Crystal, Symmetry, Case, Theory, Remark, Surface energy [J m-2]
K2MnHgCl6, P-1, "(110) surface, 14.4 Å film", HISS, not the ground state; doubtful: it includes the strain energy of another functional's geometry, 0.01
Ca₅Pd₄Ag(110) surface, P4/mmm, 7.4 Å film, HSE12s, doubtful: it includes the strain energy of another functional's geometry, 0.69
La₃NTeSe(010) surface, P2₁/m, 4.2 Å film, GGA-PBEsol, -, 0.76
Mg3Au2In, Pmc21, "(110) surface, 11.9 Å film", HSE, doubtful: it includes the strain energy of another functional's geometry, 1.00
CaMg3Zn, P21/m, "(010) surface, 8.5 Å film", r²SCAN+D3(BJ), doubtful: it includes the strain energy of another functional's geometry, 0.90
La₃Co₃Bi(0001) surface, P6₃/m, 10.6 Å film, r²SCAN, -, 0.98
Sc₅Ir₄Ga(110) surface, P4/mmm, 4.5 Å film, DFT-LDA, doubtful: it includes the strain energy of another functional's geometry, 1.94
YSc2Te4, C2/m, "(001) surface, 6.4 Å film", r²SCAN, -, 0.91
Zr₂NbRh(110) surface, P4/mmm, 11.6 Å film, OFR2, doubtful: it includes the strain energy of another functional's geometry, 1.93
MgAgCl₃(110) surface, P2₁/m, 13.1 Å film, HISS, doubtful: it includes the strain energy of another functional's geometry, 0.21
SrCuGaN(100) surface, P4/nmm, 3.7 Å film, GGA-PBEsol, -, 0.94
YPt₂Cu₂(100) surface, I4/mmm, 7.5 Å film, MACE-MPA-0 (machine-learned potential), -, 1.31
RaGaAs(112̄0) surface, P3m1, 10.9 Å film, PET-MAD-S 1.6 (machine-learned potential), -, 0.38
RhNi(100) surface, I4₁/amd, 5.4 Å film, GGA-PBEsol, -, 2.74
WMoPt4, P4/mmm, "(110) surface, 7.8 Å film", rev-vdW-DF2, doubtful: it includes the strain energy of another functional's geometry, 2.85
YNi₄GaAl₂(101̄0) surface, R3̄m, 5.8 Å film, HSE, doubtful: it includes the strain energy of another functional's geometry, 1.82
W₄Pt₅Cu(101) surface, P4/mmm, 10.8 Å film, DFT-LDA, doubtful: it includes the strain energy of another functional's geometry, 3.33
Sc₂InN(001) surface, Cmcm, 11.2 Å film, HSE12, doubtful: it includes the strain energy of another functional's geometry, 1.06
Au₈Al(101) surface, I4/mmm, 10.8 Å film, EAM (force field), -, 1.10
Ti3Se4, C2/m, "(110) surface, 16.6 Å film", optB88-vdW, doubtful: it includes the strain energy of another functional's geometry, 0.91
NbRu₂Al(110) surface, P4/mmm, 6.5 Å film, GGA-PBEsol, -, 2.58
PdTe(112̄0) surface, R3m, 16.6 Å film, r²SCAN+rVV10, doubtful: it includes the strain energy of another functional's geometry, 0.66
BaSi2, P6/mmm, "(10-11) surface, 8.7 Å film", GGA-PBEsol, doubtful: the reference from which the result counts may be unsound, 0.51
ordered Sr₀.₂₅Ca₀.₇₅Cu(112̄0) surface, P3m1, 4.2 Å film, GGA-PBEsol, -, 0.79